First-principles data

Crystal & Space group & Case & Method & Remark & E_f [eV] \\
\hline
MoW₂NbS₈ & Pmm2, No. 25 & neutral tungsten vacancy (V_W) (site 2 of 2), 24-atom supercell, referenced to the pure elements & PBE+D3(BJ) & - & 6.66 \\
chalcopyrite MgSiN2 & I-42d & neutral N vacancy, 32-atom cell, from the pure elements & PBEsol & - & 5.45 \\
InAl3N3P & Cm & neutral In-on-Al antisite (site 1 of 3), 24-atom cell, from the pure elements & PBE+D3 & doubtful: it includes the strain energy of another functional's geometry & 1.78 \\
Zn₃Cd₂S₄Se & Cm, No. 8 & neutral zinc on the cadmium site (Zn_Cd) (site 2 of 2), 30-atom supercell, referenced to the pure elements & PBE & - & -0.42 \\
NbHfC₂ & Pmmn, No. 59 & neutral hafnium vacancy (V_Hf), 32-atom supercell, referenced to the pure elements & PET-OMAD-S (machine-learned potential) & - & 7.17 \\
Zn₅CdS₃Te₃ & P3m1, No. 156 & neutral tellurium vacancy (V_Te) (next to 4 Zn), 36-atom supercell, referenced to the pure elements & MACE-MPA-0 (machine-learned potential) & - & 3.13 \\
SnMg₂SiN₄ & I4̄, No. 82 & neutral nitrogen vacancy (V_N), 32-atom supercell, referenced to the pure elements & LDA & doubtful: it includes the strain energy of another functional's geometry & 4.04 \\
Ir₃Pa & P4/mmm, No. 123 & neutral iridium on the protactinium site (Ir_Pa), 32-atom supercell at +2.4% equibiaxial strain parallel to (001), Ir-rich growth conditions & MACE-MPA-0 (machine-learned potential) & - & 2.21 \\
Zn₂CdSTe₂ & Cm, No. 8 & neutral tellurium vacancy (V_Te) (next to 1 Cd and 3 Zn), 36-atom supercell, referenced to the pure elements & r2SCAN & - & 3.08 \\
TiPtSe2Te2 & Pm & neutral Ti vacancy, 24-atom cell, from the pure elements & rev-vdW-DF2 & doubtful: it includes the strain energy of another functional's geometry & 3.49 \\
AlTi₂C MAX phase & - & neutral aluminum vacancy (V_Al), 32-atom supercell, referenced to the pure elements & SCAN & doubtful: it includes the strain energy of another functional's geometry & 3.19 \\
GaP & R3̄m, No. 166 & neutral phosphorus on the gallium site (P_Ga), 28-atom supercell at +0.75% equibiaxial strain parallel to (0001), P-rich growth conditions & PBEsol & - & 1.47 \\
CdZnSSe & P3m1 & neutral S interstitial, 36-atom cell, from the pure elements & PBE+D3(BJ) & doubtful: it includes the strain energy of another functional's geometry & 0.55 \\
Ga2AlSb3 & P3m1 & neutral Al interstitial, 24-atom cell, from the pure elements & PET-OMAD-S+D3(BJ) (machine-learned potential) & - & 1.28 \\
InGa2AlAs4 & P-4m2 & neutral As vacancy (next to 2 Ga and 2 In), 64-atom cell, from the pure elements & LDA & doubtful: it includes the strain energy of another functional's geometry & 2.73 \\
ZnLi₂OSe & P4/mmm, No. 123 & neutral selenium on the zinc site (Se_Zn), 40-atom supercell, referenced to the pure elements & PBE & - & 2.65 \\